Task: estimate the HSE06 result for a Re_Hf center in monoclinic HfO2 [P2_1/c, #14] (spin state with total moment 0 μB for defect charge +3 and 1 μB for defect charge +2).
Answer: generalized coordinate change ΔQ, charge states +3/+2 1.99 amu^½ Å and max. atomic displacement, +3/+2 0.13 angstrom